Simulation summary

reidite (O4SiZr), (001) surface plane | r²SCAN | surface energy per unit area: 1.15 J/m²
KMgO4P [P6_3], (10-10) surface plane | PBEsol (remark: perhaps lowered by a distortion) | surface energy per unit area: 0.70 J/m²
AsB [P6_3mc], (11-24) surface plane | r²SCAN (remark: may be polar) | surface energy per unit area: 1.64 J/m²
Co8Sn [I4/mmm], (110) surface | r²SCAN | surface energy per unit area: 1.71 J/m²
Ga13N11O2 [I-4m2], (001) surface plane | PBEsol | surface energy per unit area: 0.69 J/m²
Hf3S6Sr [C2/m], (131) surface plane | r2SCAN+rVV10 | surface energy per unit area: 0.63 J/m²
BiO4Sc [P2/c], (101) surface plane | r²SCAN | surface energy per unit area: 1.06 J/m²
GdCo2 [Fd-3m], (100) surface | r²SCAN | surface energy per unit area: 1.49 J/m²
BiBrNd [P4/nmm], (211) surface plane | r2SCAN+rVV10 | surface energy per unit area: 0.40 J/m²
InSn4Sr [Cmmm], (110) surface plane | PBEsol | surface energy per unit area: 0.46 J/m²
Hf2O [P-31m], (0001) surface plane | PBEsol | surface energy per unit area: 1.72 J/m²
IrSc3 [Cmcm], (010) surface plane | r2SCAN+rVV10 | surface energy per unit area: 1.24 J/m²
GaLuMgO4 [R3m], (10-11) surface plane | r²SCAN | surface energy per unit area: 1.15 J/m²
Pt2TiO6 [C2/m], (001) surface | r2SCAN+U | surface energy per unit area: 1.04 J/m²
HfMgO2 [P6_3/mmc], (0001) surface plane | PBEsol | surface energy per unit area: 1.71 J/m²
Sc2Se4Sr [P2/m], (110) surface plane | r2SCAN+rVV10 | surface energy per unit area: 0.66 J/m²
AlGeS [R-3m], (0001) surface plane | r2SCAN+D4 | surface energy per unit area: 0.11 J/m²
BaLa3O13SbSi3 [P2_1], (010) surface plane | r²SCAN | surface energy per unit area: 0.75 J/m²
CuK5O4 [Cccm], (010) surface plane | r2SCAN+U (remark: perhaps lowered by a distortion) | surface energy per unit area: 0.30 J/m²
YCuGaSi [Cmcm], (131) surface | r²SCAN | surface energy per unit area: 1.35 J/m²
HgCdAs2P2 [P41], (110) surface | r²SCAN (remark: may be polar) | surface energy per unit area: 0.56 J/m²
Cs2Ba3O [Pmmn], (010) surface | r²SCAN | surface energy per unit area: 0.07 J/m²
Sc7Te14Y6 [R-3], (10-11) surface plane | r²SCAN (remark: perhaps lowered by a distortion) | surface energy per unit area: 0.48 J/m²
Ba3IrN3 [P6_3/m], (20-21) surface plane | r²SCAN | surface energy per unit area: 0.58 J/m²